| Compound | Symmetry | Theory | Result |
|---|---|---|---|
| Hf3Co2Pd | P4/mmm | r2SCAN meta-GGA | electric field gradient V_zz at Co -0.67 ×10²¹ V/m²; EFG asymmetry parameter η at the Co site 0.00; Co NQCC (absolute value) 6.85 MHz; highest NQR transition frequency for Co 1.47 MHz; electric field gradient V_zz at Pd -3.76 ×10²¹ V/m²; EFG asymmetry parameter η at the Pd site 0.00 |
| monoclinic Sr2Pd2As | C2/m | r²SCAN+rVV10 | electric field gradient V_zz at As -9.48 ×10²¹ V/m²; EFG asymmetry parameter η at the As site 0.60; As NQCC (absolute value) 71.3 MHz; highest NQR transition frequency for As 37.7 MHz |
| tetragonal Sr2ZrPd3Sb4 | P-4m2 | r2SCAN meta-GGA | electric field gradient V_zz at Sr 1.26 ×10²¹ V/m²; EFG asymmetry parameter η at the Sr site 0.58; Sr NQCC (absolute value) 9.28 MHz; highest NQR transition frequency for Sr 1.50 MHz; electric field gradient V_zz at Zr 1.95 ×10²¹ V/m²; EFG asymmetry parameter η at the Zr site 0.00 |
| rhombohedral Zr2Co3Ge | R-3m | r2SCAN meta-GGA | electric field gradient V_zz at Zr 3.51 ×10²¹ V/m²; EFG asymmetry parameter η at the Zr site 0.00; Zr NQCC (absolute value) 14.9 MHz; highest NQR transition frequency for Zr 4.48 MHz; electric field gradient V_zz at Co -1.20 ×10²¹ V/m²; EFG asymmetry parameter η at the Co site 0.00 |